First-principles data

the reactant complex of the gas-phase abstraction CoCl2 + H → CoCl + HCl (triplet) was studied in r2SCAN-D4//ωB97X-D3(BJ) (remark: not checked against measurements), where its ΔH(298 K) relative to separated reactants equals -155.5 kJ/mol.

An In atom (bonded to 5 O; 3.67 Å from the defect) at an O vacancy holding two H (charge +2; as one H on metal and a hydroxyl; the missing O was bonded to 2 In and 2 Zn; nearest metals Zn at 1.9 Å, In at 2.2 Å, In at 2.2 Å, Zn at 2.6 Å and Zn at 3.5 Å) in a-InGaZnO (In:Ga:Zn = 2:1:1) was studied in HSE06 on r2SCAN geometries (remark: such values missed their lab check, which had only other elements; a learned potential made the glass), where its ¹¹⁵In quadrupole coupling C_Q (eQV_zz/h) equals 192 MHz.

Within rev-vdW-DF2//r2SCAN+rVV10, the reaction SiHCl3(g) → SiHCl2* + Cl* (dissociative adsorption) at two bonded surface atoms (bare Ge and bare Ge) on otherwise H-passivated Ge(110) surface (1.36 nm² surface cell) (remark: r2SCAN+rVV10 missed its lab check on barriers) is found to have an activation barrier relative to the adsorbed state of 0.55 eV, a TS energy vs. separated reactants of 0.23 eV, a reverse activation energy of 1.47 eV and an E_a,overall (largest energy increase from any state to a later one) of 0.55 eV.

Nitrogen hopping between interstitial positions in Ni₃Si (Pm3̄m) (N₂ pressure of 1 bar, dilute limit assumed, compound phases excluded) was studied in PBEsol + harmonic transition-state theory on rescaled r2SCAN geometries and vibrations (remark: not checked against measurements; reaching this path from the most stable site may cost more), where its log10 permeability in atoms/(m·s) at 100 °C equals -22.5, its log10 permeability in atoms/(m·s) at 400 °C equals -4.4 and its log10 permeability in atoms/(m·s) at 800 °C equals 4.0.